At the DFT (LDA) level, monoclinic Rb4ZnHgCl8 [Pm, monoclinic] shows a calculated energy gap of 2.92 eV.

At the DFT (PBEsol) level, Ge2ZrSiO6 [P4/mmm] (remark: doubtful) shows a directionally averaged hole effective mass (harmonic mean) of 1.468 m₀.

At the DFT (PBE) level, tetragonal Mg2ZnO3 [I4/mmm, tetragonal] (+0.75% biaxial strain in the (001) plane) shows an E_strained − E_unstrained of 0.670 meV per atom and a mean biaxial stress (tension positive) of 1.924 GPa.

At the DFT (PBE) level, cubic Ru3Pt [Pm-3m, cubic] shows a lattice parameter a of 3.840 Å, a density of 14.61 g/cm3 and a mean distance to the closest neighbouring atom of 2.716 Å.

According to DFT (r2SCAN), orthorhombic ScTaO4 [Cmc21, orthorhombic] (-1.5% uniaxial strain along [010]) has a distance from Sc to its farthest first-shell neighbor of 2.545 Å and an average strain perpendicular to the loading direction of 0.372 %.

At the DFT (PBE) level, TlScZr2O6 [Amm2] (remark: doubtful) shows an average electron effective mass of 1.08 m₀.

According to optB86b-vdW, YGaN2 [R-3m] has an average electron effective mass of 0.42 m₀.

At the DFT (PBEsol) level, trigonal In2NAs [P3m1, trigonal] (on the lattice of In2NP) shows a D(E) averaged from about 0.2 eV below to about 0.2 eV above E_F of 0.166 states/eV per atom and a ⟨v_F⟩ of 3.988 10⁵ m/s.